Computed values

compound  symmetry  method  result  observed
HgCdGeS₄  I-4  r2SCAN+rVV10  crystallographic density D_x 5.24 g/cm^3; E_compound − E_competing phases 7 meV/atom; cohesive energy of the solid 3.10 eV/atom  -
LiBeP  P4/nmm  r2SCAN+rVV10  crystallographic density D_x 2.01 g/cm^3; E_compound − E_competing phases -127 meV/atom; cohesive energy of the solid 3.68 eV/atom  density 1.98 g/cm³ (anti-PbFCl type)
Ca2PtO4  Pbca  r2SCAN  crystallographic density D_x 6.35 g/cm^3; E_compound − E_competing phases 36 meV/atom; cohesive energy of the solid 5.21 eV/atom  -
NbON  Pca2₁  r2SCAN  crystallographic density D_x 6.49 g/cm^3; E_compound − E_competing phases 48 meV/atom; cohesive energy of the solid 6.63 eV/atom  -
ZnAl₂Te₄  I-4  r2SCAN  crystallographic density D_x 4.81 g/cm^3; E_compound − E_competing phases -15 meV/atom; cohesive energy of the solid 3.11 eV/atom  density 4.95 g/cm³ (defect chalcopyrite (uncertain))
TlYTe₄  P4/nmm  r2SCAN+rVV10  crystallographic density D_x 6.81 g/cm^3; E_compound − E_competing phases 63 meV/atom; cohesive energy of the solid 3.55 eV/atom; density of states at the Fermi energy 0.18 per eV per atom  -
ordered Ga₀.₂₅Al₀.₇₅N  P-43m  r2SCAN  crystallographic density D_x 4.03 g/cm^3; E_compound − E_competing phases 20 meV/atom; cohesive energy of the solid 5.46 eV/atom  -
Cs₃Ge  C2  r2SCAN  crystallographic density D_x 2.49 g/cm^3; E_compound − E_competing phases 40 meV/atom; cohesive energy of the solid 1.60 eV/atom; density of states at the Fermi energy 0.62 per eV per atom  -
Al2GeAs  P-4m2  r2SCAN  crystallographic density D_x 3.59 g/cm^3; E_compound − E_competing phases 131 meV/atom; cohesive energy of the solid 3.67 eV/atom; density of states at the Fermi energy 0.21 per eV per atom  -
AgCu2Sc3Se6  P31m  r2SCAN  crystallographic density D_x 5.32 g/cm^3; E_compound − E_competing phases 33 meV/atom; cohesive energy of the solid 4.42 eV/atom  -
2H-WTe2  P63/mmc  rev-vdW-DF2  crystallographic density D_x 9.54 g/cm^3; E_compound − E_competing phases 25 meV/atom  WTe2 (orthorhombic, Pmn21): density 9.43 g/cm³ (298 K)
Ba₈Bi₇NiO₂₄  R-3  r2SCAN  crystallographic density D_x 7.87 g/cm^3; E_compound − E_competing phases 20 meV/atom; cohesive energy of the solid 4.60 eV/atom; density of states at the Fermi energy 0.08 per eV per atom  -
Mg4PtCu  I422  r2SCAN  crystallographic density D_x 5.42 g/cm^3; E_compound − E_competing phases 23 meV/atom; cohesive energy of the solid 3.16 eV/atom; density of states at the Fermi energy 0.36 per eV per atom  -
Nb₆InAs  F4₁32  r2SCAN+rVV10  crystallographic density D_x 8.77 g/cm^3; E_compound − E_competing phases 56 meV/atom; cohesive energy of the solid 6.01 eV/atom; density of states at the Fermi energy 1.27 per eV per atom  -
BeGeB2N4  I-42m  r2SCAN  crystallographic density D_x 4.46 g/cm^3; E_compound − E_competing phases 209 meV/atom; cohesive energy of the solid 5.77 eV/atom  -
TiOsP  P-62m  r2SCAN+rVV10  crystallographic density D_x 10.84 g/cm^3; E_compound − E_competing phases 18 meV/atom; cohesive energy of the solid 6.61 eV/atom; density of states at the Fermi energy 0.80 per eV per atom  -
ScZrGeTe  R3m  r2SCAN  crystallographic density D_x 6.05 g/cm^3; E_compound − E_competing phases 122 meV/atom; cohesive energy of the solid 5.01 eV/atom; density of states at the Fermi energy 0.46 per eV per atom  -
Ti₄CO₂  Cmmm  r2SCAN  crystallographic density D_x 5.12 g/cm^3; E_compound − E_competing phases 64 meV/atom; cohesive energy of the solid 6.48 eV/atom; density of states at the Fermi energy 0.65 per eV per atom  -
Rb2SnTe4  P21/c  r2SCAN+rVV10  crystallographic density D_x 4.61 g/cm^3; cohesive energy of the solid 2.88 eV/atom  -
CuZnTa2O7  Pca21  r2SCAN+U  crystallographic density D_x 8.07 g/cm^3; E_compound − E_competing phases 35 meV/atom  -
calciborite (CaB₂O₄)  -  r2SCAN  crystallographic density D_x 2.89 g/cm^3; E_compound − E_competing phases -11 meV/atom; cohesive energy of the solid 6.59 eV/atom  density 2.87 g/cm³ (calciborite, single crystal, X-ray density, X-ray diffraction)
Ag5TlSe  P4/nmm  r2SCAN+rVV10  crystallographic density D_x 9.65 g/cm^3; cohesive energy of the solid 3.10 eV/atom; density of states at the Fermi energy 0.204 per eV per atom  -
Sm5Ir2O12  I41/a  r2SCAN  crystallographic density D_x 8.88 g/cm^3; E_compound − E_competing phases 54 meV/atom  -
TlCuO  P2₁/m  r2SCAN+U  crystallographic density D_x 8.25 g/cm^3; E_compound − E_competing phases 19 meV/atom  -